cubic Cs2SnI6 (Fm-3m), (110) in-plane biaxial strain of +1%, no out-of-plane cell relaxation by PBE (remark: without LO-TO splitting) => maximum zone-center phonon frequency (no LO-TO splitting) 150 cm-1
trigonal ordered PbGe2.5Si2.5 (P3m1), biaxially strained by +1.6% in the (0001) plane by r²SCAN => cell parameter a 4.153 Å, lattice constant c 19.97 Å, ρ_calc 5.110 g/cm³, nearest-neighbor distance averaged over all atoms 2.438 Å, distance from silicon to the closest atom in its first coordination shell 2.395 Å, longest center-to-vertex distance in the Si coordination polyhedron 2.601 Å
orthorhombic WTi2VS8 (Cmm2), biaxially strained by +2.4% in the (001) plane by r²SCAN => cell volume per atom 19.4 Å³ per atom
Hg2STe (P-4m2), +0.5% uniaxial strain along [001] by LDA => calculated band-gap energy 0.00 eV